Calculated properties

DFT-r2SCAN gives tetragonal MnSr2SbO6 (I4/m) a modulus of elasticity in shear of 78 GPa and a Young modulus of 199 GPa.
DFT-r2SCAN gives monoclinic Ta8Lu7SbO32 (C2) a modulus of elasticity in shear of 71 GPa and a Young modulus of 182 GPa.
DFT-r2SCAN predicts that tetragonal ordered Ge0.75Si0.25 (P-4m2) has a modulus of elasticity in shear of 60 GPa and a Young modulus of 142 GPa.
DFT-r2SCAN predicts that beta-Zn3P2O8 has a modulus of elasticity in shear of 34 GPa and a Young modulus of 89 GPa.
DFT-r2SCAN gives MgSO3 (R-3) a modulus of elasticity in shear of 40 GPa and a Young modulus of 102 GPa.
DFT-r2SCAN gives orthorhombic SnCd3Ag4 (Pmma) a modulus of elasticity in shear of 22 GPa and a Young modulus of 59 GPa.
r2SCAN+rVV10 predicts that monoclinic Pb3GeO5 (P21) has a modulus of elasticity in shear of 27 GPa and a Young modulus of 66 GPa.
DFT-PBEsol gives Th3P4-type La3Te4 a modulus of elasticity in shear of 29 GPa and a Young modulus of 75 GPa.
DFT-r2SCAN gives monoclinic RuLuSr2O6 (P21/c) a modulus of elasticity in shear of 79 GPa and a Young modulus of 202 GPa.
DFT-r2SCAN predicts that Hf3GaN (Cmcm) has a modulus of elasticity in shear of 105 GPa and a Young modulus of 261 GPa.
DFT-PBEsol gives orthorhombic CuAsTe (Pnma) a modulus of elasticity in shear of 21 GPa and a Young modulus of 57 GPa.
DFT-r2SCAN gives monoclinic Rh7Nd3Sb4 (C2/m) a modulus of elasticity in shear of 53 GPa and a Young modulus of 141 GPa.
DFT-r2SCAN predicts that orthorhombic Al2Mo (Cmcm) has a modulus of elasticity in shear of 109 GPa and a Young modulus of 265 GPa.
r2SCAN+rVV10 gives RbSn3 (P63/mmc) a modulus of elasticity in shear of 7 GPa and a Young modulus of 19 GPa.
r2SCAN+rVV10 predicts that trigonal Ca2BaI6 (P-31m) has a modulus of elasticity in shear of 6 GPa and a Young modulus of 17 GPa.
DFT-r2SCAN gives ErY3Ti4Si2O18 (P21) a modulus of elasticity in shear of 76 GPa and a Young modulus of 196 GPa.